Computed values

Within DFT (r2SCAN), F on O's site in amorphous In-Ga oxide (In:Ga = 3:1) (at an O site originally bonded to Ga at 1.82 Å, In at 2.23 Å, In at 2.24 Å) (remark: a learned potential made the glass; not checked against measurements; one site in one model) is found to have a reaction energy for filling the oxygen vacancy with ½F2 (charge state 0 → +1, Fermi level at the CBM, negative if favorable) of -4.91 eV and a reaction energy for filling the oxygen vacancy with ½F2 (charge state +2 → +1, Fermi level at the CBM, negative if favorable) of -4.63 eV.